First-principles data

At the r2SCANh level, the indium gallium molybdenum oxide InGa15Mo8O48 (Fmm2, no. 42) shows a formation energy of -1.99 eV/atom. According to HSE06, CaCu3Ni4V16O48 (C2, no. 5) has a formation energy of -2.20 eV/atom. According to r²SCAN, the calcium gallium hydride CaGaH5 (P21, no. 4) has a formation energy of -0.25 eV/atom. According to r²SCAN, intermetallic BaPt (P63/mmc, no. 194) has a formation energy of -0.90 eV/atom. According to r2SCAN+rVV10, the indium gallium arsenide InGa3As4 (P-43m, no. 215) has a formation energy of -0.40 eV/atom. At the r2SCAN+D4 level, the platinum boride PtB (R-3m, no. 166) shows a formation energy of -0.20 eV/atom. According to r2SCANh, Ag2ZnSnSeS3 (Cm, no. 8) has a formation energy of -0.50 eV/atom. At the r2SCAN+rVV10 level, the beryllium hafnium telluride BeHfTe (P63/mmc, no. 194) shows a formation energy of -0.49 eV/atom.